Calculated properties

## bare TiN(100), RuO4 adsorbed on a full inhibitor layer of hexanethiol (bound by HexSH → C6H13S* + ½ H2; 5.6 per nm²), 1.78 nm² cell
r2SCAN+rVV10 results
closest O···H contact, O of the molecule to H of an inhibitor: 2.34 Å
precursor Ru height relative to the top of the undisturbed layer (highest heavy atom): 2.1 Å
net Bader charge on the adsorbed molecule: -0.36 e

## amorphous HfO2 surface with an OH density of 6.7 nm⁻², reaction [C6H6N]* + GaCl3 → Cl* + [C6H6N]GaCl2 at a full inhibitor layer of aniline (bound by aniline + OH* → C6H6N* + H2O; 4.2 per nm²), 1.19 nm² cell, gas at 10 Pa
transition-state theory on optB88-vdW//r2SCAN+rVV10 results
remark: not checked against measurements; from a constrained structure, not a true saddle; one patch of a glass that a learned potential made; the top may be a constrained point on the way into the layer; with estimated vibrations
Arrhenius E_a of the reaction from the adsorbed state at 250 °C: 0.95 eV
common logarithm of the forward reaction rate coefficient (per second, from the adsorbed state) at 250 °C: 4.0
log10 γ (γ = reaction probability per collision) at 250 °C: -4.3

## amorphous SiO2 with 4.1 OH per nm², carrying the product of O-H* + Mo(MeCp)(CO)2(NO) → O-Mo(CO)2(NO)* + MeCpH, reaction Mo(CO)2(NO)* + H2 → Mo(CO)(NO)(H2)* + CO, 1.45 nm² cell, gas at 10 Pa
transition-state theory on optB88-vdW//r2SCAN+rVV10 results
remark: not checked against measurements; one patch of a glass that a learned potential made; the saddle may be that of another motion; the slab has a lower form
log10 of the net rate per site in s⁻¹ at 150 °C, ignoring competing reactions: -13.6
log10 of the net rate per site in s⁻¹ at 250 °C, ignoring competing reactions: -10.4
log10 of the net rate per site in s⁻¹ at 350 °C, ignoring competing reactions: -8.2
log10 of the net rate per site in s⁻¹ at 450 °C, ignoring competing reactions: -6.6

## bare Cu(111), reaction Hf(MeCp)2Me2 → C14H19Hf* + H* (by C-H scission; Hf(MeCp)2Me2 = dimethylbis(methylcyclopentadienyl)hafnium) at a full inhibitor layer of butanethiol (bound by BuSH → C4H9S* + ½ H2; 6.1 per nm²), less one molecule per cell,, 1.48 nm² cell
r2SCAN+rVV10 results
remark: not checked against measurements; a product has no bond to the surface, and might desorb
ΔE, separated reactants → adsorbed products: 0.92 eV

## Ru (0001), bare, RuO4 adsorbed on a full inhibitor layer of butanoic acid (bound by nPrCOOH → C4H7O2* + ½ H2; 6.3 per nm²), less one molecule per cell,, 1.57 nm² cell
transition-state theory on optB88-vdW//r2SCAN+rVV10 results
remark: not checked against measurements; it binds more strongly between the inhibitors; the adsorbed precursor is ionized, so this holds only at about one per cell; with estimated vibrations
Arrhenius E_a for molecular desorption at 250 °C: 0.86 eV
log10 of the molecular desorption rate constant in s⁻¹ at 150 °C: 5.1
log10 of the molecular desorption rate constant in s⁻¹ at 250 °C: 7.1
log10 of the molecular desorption rate constant in s⁻¹ at 350 °C: 8.4

## W (110), bare, reaction MoCl5 → MoCl5* (between the inhibitors) at a full inhibitor layer of CF3C2H4SH (bound by CF3C2H4SH → C3H4SF3* + ½ H2; 6.1 per nm²), less one molecule per cell,, 1.48 nm² cell
rev-vdW-DF2//r2SCAN+rVV10 results
remark: not checked against measurements; the inhibitors move aside, over an unknown barrier; the reference layer relaxed to a lower form; the top may be a constrained point on the way into the layer
energy of the transition state with respect to the separated reactants: 1.35 eV
activation barrier from the adsorbed state: 1.78 eV

## Mo (110), bare, MoCl5 adsorbed on a full inhibitor layer of iodoethane (bound by EtI → C2H5* + I*; 2.6 per nm²), less one molecule per cell,, 1.54 nm² cell
transition-state theory on optB88-vdW//r2SCAN+rVV10 results
remark: not checked against measurements; the inhibitors move aside, over an unknown barrier; with estimated vibrations
Arrhenius E_a for molecular desorption at 400 °C: 4.48 eV
log10 of the molecular desorption rate constant in s⁻¹ at 250 °C: -25.1
log10 of the molecular desorption rate constant in s⁻¹ at 400 °C: -15.5
log10 of the molecular desorption rate constant in s⁻¹ at 550 °C: -9.4

## clean amorphous Al2O3, (1-ethyl-1,4-cyclohexadiene)(ethylbenzene)ruthenium adsorbed, 1.11 nm² cell, gas at 10 Pa
transition-state theory on rev-vdW-DF2//r2SCAN+rVV10 results
remark: this method missed its lab check on desorption; crowded by its periodic images; includes a rearrangement of the surface; one patch of a glass that a learned potential made
log10 θ_eq of the intact molecule at 250 °C, neglecting reactions: -0.2